Task: estimate the r2SCAN+U+rVV10 shifted to the HSE06 gap result for Cr2BrCl3 (space group No. 6).
Answer: photon energy hν at the 1 per micron onset of direct absorption 3.30 eV, calculated optical absorption onset relative to E_g 0.14 eV, photon energy hν at the 10 per micron onset of direct absorption 5.77 eV, direct absorption coefficient at 589 nm 0.00 per μm and ideal solar conversion efficiency of a 0.5 micron thick PV cell without phonon-assisted absorption 2.1 %